Compound; Method; Remark; Energy change on swapping places with a surface atom [eV]
Co monomer on Ta(110) with a quarter of the first-layer atoms replaced by Mg; r2SCAN+rVV10; "functionals disagree on its spin; the added element's arrangement is assumed"; -1.399
adsorbed Pt monomer on compressively strained Cu(100) (3%, biaxial); r2SCAN+rVV10; -; -0.538